DFT results

| Crystal | Space group | Case | Method | Remark | Result |
|---|---|---|---|---|---|
| MoSi2 | I4/mmm | P migration by the interstitial mechanism, on the way P takes a site of Si and pushes that atom out, in the fastest direction, along [001] | RPBE + harmonic transition-state theory on rescaled r²SCAN geometries and vibrations | not checked against measurements; most of the impurity would be trapped at vacancies, so a measured diffusivity would be lower | log₁₀ D (D in m²/s) at 100 °C -22.6; log₁₀ D (D in m²/s) at 400 °C -15.2; log₁₀ D (D in m²/s) at 800 °C -11.8; effective activation energy of diffusivity, −k<sub>B</sub> d(ln D)/d(1/T), at 400 °C 1.23 eV; log₁₀[D₀/(m² s⁻¹)] at 400 °C -6.0 |
| Ru<sub>2</sub>Al<sub>3</sub> | I4/mmm, No. 139 | P hopping between interstitial positions, along the fastest diffusion direction, in the (001) plane | r²SCAN+rVV10 + harmonic transition-state theory on rescaled r²SCAN geometries and vibrations | not checked against measurements; most of the impurity would be trapped at vacancies, so a measured diffusivity would be lower | log₁₀ D (D in m²/s) at 100 °C -23.0; log₁₀ D (D in m²/s) at 400 °C -15.6; log₁₀ D (D in m²/s) at 800 °C -12.1; effective activation energy of diffusivity, −k<sub>B</sub> d(ln D)/d(1/T), at 400 °C 1.23 eV; log₁₀[D₀/(m² s⁻¹)] at 400 °C -6.3 |
| Ni3Si | Pm-3m | I migration by the interstitial mechanism, at rest I takes a site of Si and pushes that atom out | PBEsol + harmonic transition-state theory on rescaled r²SCAN geometries and vibrations | not checked against measurements; the lowest interstitial has a host atom off its site, which may take a high barrier to reach; the whole cell distorts with the interstitial, so it may depend much on the cell's size; the small cell strains the interstitial, raising its energy; the small cell strains the saddle, raising its energy; one saddle of the network is mostly a move of host atoms, with an assumed prefactor; a lower path may have been missed; most of the impurity would be trapped at vacancies, so a measured diffusivity would be lower; reaching this path from the most stable site may cost more | log₁₀ D (D in m²/s) at 100 °C -35.0; log₁₀ D (D in m²/s) at 400 °C -23.0; log₁₀ D (D in m²/s) at 800 °C -17.5; effective activation energy of diffusivity, −k<sub>B</sub> d(ln D)/d(1/T), at 400 °C 1.98 eV; log₁₀[D₀/(m² s⁻¹)] at 400 °C -8.2 |
| excess oxygen atom in a-W<sub>64</sub>B<sub>20</sub>N<sub>16</sub> | - | without quantum tunnelling, averaged across cells | RPBE + harmonic transition-state theory on rescaled r²SCAN geometries and vibrations | not checked against measurements; a most stable site has a host atom moved to another place, and a lower one may have been missed; an unconverged hop may be higher; for H in metallic glasses such barriers are mostly above the measured ones; a learned potential made the glass; may be off by several orders of magnitude | log₁₀(D/m² s⁻¹) at 25 °C -41.7; log₁₀(D/m² s⁻¹) at 100 °C -34.7; log₁₀(D/m² s⁻¹) at 400 °C -22.2 |
| PtAl<sub>2</sub> (platinum dialuminide) | Fm-3m, No. 225 | N hopping between interstitial positions | RPBE + harmonic transition-state theory on rescaled r²SCAN geometries and vibrations | not checked against measurements; the lowest interstitial has a host atom off its site, which may take a high barrier to reach; in the undisturbed crystal it would dissolve less, bind to vacancies much more strongly and perhaps move faster | log₁₀ D (D in m²/s) at 100 °C -21.2; log₁₀ D (D in m²/s) at 400 °C -14.9; log₁₀ D (D in m²/s) at 800 °C -11.9; effective activation energy of diffusivity, −k<sub>B</sub> d(ln D)/d(1/T), at 400 °C 1.05 eV; log₁₀[D₀/(m² s⁻¹)] at 400 °C -7.0 |
| TiAl (titanium aluminide) | P4/mmm, No. 123 | Cl hopping between interstitial positions, slowest diffusion direction, parallel to the (001) plane | RPBE + harmonic transition-state theory on rescaled r²SCAN geometries and vibrations | not checked against measurements; run without spin, though r2SCAN would give the crystal moments; most of the impurity would be trapped at vacancies, so a measured diffusivity would be lower | log₁₀ D (D in m²/s) at 100 °C -26.9; log₁₀ D (D in m²/s) at 400 °C -17.5; log₁₀ D (D in m²/s) at 800 °C -13.2; effective activation energy of diffusivity, −k<sub>B</sub> d(ln D)/d(1/T), at 400 °C 1.55 eV; log₁₀[D₀/(m² s⁻¹)] at 400 °C -5.9 |
| WSi<sub>2</sub> (tungsten disilicide) | I4/mmm, No. 139 | Cl hopping between interstitial positions, along the fastest diffusion direction, in the (001) plane | PBEsol + harmonic transition-state theory on rescaled r²SCAN geometries and vibrations | not checked against measurements; most of the impurity would be trapped at vacancies, so a measured diffusivity would be lower | log₁₀ D (D in m²/s) at 100 °C -29.9; log₁₀ D (D in m²/s) at 400 °C -19.4; log₁₀ D (D in m²/s) at 800 °C -14.5; effective activation energy of diffusivity, −k<sub>B</sub> d(ln D)/d(1/T), at 400 °C 1.74 eV; log₁₀[D₀/(m² s⁻¹)] at 400 °C -6.4 |
| excess fluorine atom in a-Ru<sub>80</sub>P<sub>20</sub> | - | without quantum tunnelling, averaged across cells | r²SCAN + harmonic transition-state theory | not checked against measurements; a most stable site has a host atom moved to another place, and a lower one may have been missed; leaves out a cell with no converged saddle; for H in metallic glasses such barriers are mostly above the measured ones; a learned potential made the glass; may be off by several orders of magnitude | log₁₀(D/m² s⁻¹) at 25 °C -41.5; log₁₀(D/m² s⁻¹) at 100 °C -34.6; log₁₀(D/m² s⁻¹) at 400 °C -22.3 |
| Ag (elemental silver) | Fm-3m, No. 225 | Cl hopping between interstitial positions | RPBE + harmonic transition-state theory on rescaled r²SCAN geometries and vibrations | not checked against measurements; most of the impurity would be trapped at vacancies, so a measured diffusivity would be lower | log₁₀ D (D in m²/s) at 100 °C -9.0; log₁₀ D (D in m²/s) at 400 °C -7.8; log₁₀ D (D in m²/s) at 800 °C -7.3; effective activation energy of diffusivity, −k<sub>B</sub> d(ln D)/d(1/T), at 400 °C 0.19 eV; log₁₀[D₀/(m² s⁻¹)] at 400 °C -6.4 |
| TiSi2 | Cmcm | S migration by the interstitial mechanism, on the way S takes a site of Si and pushes that atom out, in the fastest direction, along [001] | RPBE + harmonic transition-state theory on rescaled r²SCAN geometries and vibrations | not checked against measurements; an unconverged hop may be higher; most of the impurity would be trapped at vacancies, so a measured diffusivity would be lower | log₁₀ D (D in m²/s) at 100 °C -16.7; log₁₀ D (D in m²/s) at 400 °C -12.1; log₁₀ D (D in m²/s) at 800 °C -10.0; effective activation energy of diffusivity, −k<sub>B</sub> d(ln D)/d(1/T), at 400 °C 0.76 eV; log₁₀[D₀/(m² s⁻¹)] at 400 °C -6.5 |
| HfN | Fm-3m | Cl migration by the interstitial mechanism, at rest Cl takes a site of N and pushes that atom out | r²SCAN+rVV10 + harmonic transition-state theory on rescaled r²SCAN geometries and vibrations | not checked against measurements; the small cell strains the interstitial, raising its energy; the small cell strains the saddle, raising its energy; most of the impurity would be trapped at vacancies, so a measured diffusivity would be lower | log₁₀ D (D in m²/s) at 100 °C -35.1; log₁₀ D (D in m²/s) at 400 °C -22.7; log₁₀ D (D in m²/s) at 800 °C -16.9; effective activation energy of diffusivity, −k<sub>B</sub> d(ln D)/d(1/T), at 400 °C 2.07 eV; log₁₀[D₀/(m² s⁻¹)] at 400 °C -7.2 |
| AuAl<sub>2</sub> (purple gold) | Fm-3m, No. 225 | S hopping between interstitial positions, stable configuration: substitutional S on the Au sublattice plus the ejected Au atom | r²SCAN+rVV10 + harmonic transition-state theory on rescaled r²SCAN geometries and vibrations | not checked against measurements; the lowest interstitial has a host atom off its site, which may take a high barrier to reach; in the undisturbed crystal it would dissolve less, bind to vacancies more strongly and perhaps move faster; most of the impurity would be trapped at vacancies, so a measured diffusivity would be lower | log₁₀ D (D in m²/s) at 100 °C -17.4; log₁₀ D (D in m²/s) at 400 °C -12.2; log₁₀ D (D in m²/s) at 800 °C -9.8; effective activation energy of diffusivity, −k<sub>B</sub> d(ln D)/d(1/T), at 400 °C 0.86 eV; log₁₀[D₀/(m² s⁻¹)] at 400 °C -5.8 |